* alpha-BiLi: r2SCAN+rVV10 B0 39 GPa
* tetragonal Ru2MgSc3 (P4/mmm, no. 123): r²SCAN B0 86 GPa